Calculated properties

When YSc2Te4 (yttrium scandium telluride) (space group #12) is calculated with r2SCAN+rVV10, the elastic constant (C44) is 25.6 GPa, the elastic constant (C55) is 28.4 GPa, the elastic constant (C66) is 30.0 GPa, the elastic constant (C15) is -2.5 GPa, the elastic constant (C25) is 1.6 GPa and the elastic constant (C35) is 6.9 GPa.

We ran r2SCAN+rVV10 on Ba2GaSnS5 (barium gallium tin sulfide) (space group #36) and found that its elastic constant (C44) is 17.2 GPa, its elastic constant (C55) is 38.7 GPa and its elastic constant (C66) is 32.3 GPa.

We ran r2SCAN+U on Ca2MnSbO6 (space group #2) and found that its elastic constant (C11) is 250 GPa, its elastic constant (C12) is 103 GPa, its elastic constant (C13) is 99.5 GPa, its elastic constant (C22) is 260 GPa, its elastic constant (C23) is 101 GPa and its elastic constant (C33) is 301 GPa.

When stannite Ag2ZnSnTe4 is calculated with r2SCAN+rVV10, the elastic constant (C11) is 56.9 GPa, the elastic constant (C12) is 40.6 GPa, the elastic constant (C13) is 40.5 GPa, the elastic constant (C33) is 61.5 GPa, the elastic constant (C44) is 19.7 GPa and the elastic constant (C66) is 21.7 GPa.